Computed values

## Cs2SnBr3I3 [Fmm2]
MS2 results
electron band mass: 0.29 m₀

## Sn2GeSiO8 [P2/m], -3% biaxial strain in the (001) plane
rigid-ion Morse (force field) results
volume per atom: 10.0 A^3/atom

## ScYAl2O6 [P-3m1], at 2.5 GPa
PBE results
lattice constant a: 3.344 Å
cell length c: 11.53 Å
density: 4.222 g/cm3
mean nearest-neighbour (NN) spacing: 1.931 Å
minimum distance from O to its nearest neighbors: 1.841 Å
longest O–X distance (X = first-shell neighbor): 1.931 Å

## Pb4SSeTe2 [Pmm2], -1.6% biaxial strain in the (001) plane
GFN1-xTB (tight binding) results
volume per atom: 26.8 A^3/atom

## Rb2PbSnBr6 [P4/mmm]
PBE results
ΔEf: -1.30 eV/atom

## HfZr3O8 [Pmm2]
WC results
remark: doubtful: it includes the strain energy of another functional's geometry
ΔEf: -3.59 eV/atom

## GaSbTe3, two-dimensional crystal
PET-MAD-S 1.6 (machine-learned potential) results
ΔEf: -0.16 eV/atom

## In4Sb3P [P-43m]
PBE results
remark: doubtful
theoretical Vickers hardness (Hv, empirical model): 2.291 GPa
longitudinal wave velocity of the polycrystalline aggregate: 3.409 km/s
S-wave velocity of the polycrystalline material: 1.699 km/s
Debye temperature (elastic): 175.6 K